kesterite-type Cu2ZnGeTe4; hybrid DFT (HSE06) (remark: doubtful); computed widest gap near the Fermi level: 0.540 eV
B4PAsSb2 in R3m, rhombohedral; HISS; computed band gap: 1.4 eV
Ti3Ir2NiAl3 in P-62m, hexagonal, Ga at the Al position (Ga_Al), 1 of 9 replaced; hybrid DFT (HSE06); density of states within about 0.4 eV of the Fermi level: 0.153 states/eV per atom
IrWO5 in Amm2, orthorhombic, N at the O position (N_O) (next to 2 W), N doping level: 10%; HSE03; density of states within about 0.4 eV of the Fermi level: 0.160 states/eV per atom
Zr3Mn3Ge2Si, (10-10)-oriented film, ~11 Å thick, indexed on the ordered crystal's axes, outermost Ge replaced by Ga; DFT (r2SCAN); net moment: 0.9 μB/atom
Sn3S2Se4 in C2/m, sheet, 2 layers; rev-vdW-DF2; computed band gap: 0.7 eV
LaCo2(11-20) slab in P6/mmm, hexagonal, 7.8 Å slab; hybrid DFT (HSE06) (remark: doubtful); work function: 2.8 eV
W2Mo2Si6GeC9 in Cm, far pair; hybrid DFT (HSE06) (remark: doubtful: it includes the strain energy of another functional's geometry); interaction energy of the pair (negative for attraction): -0.131 eV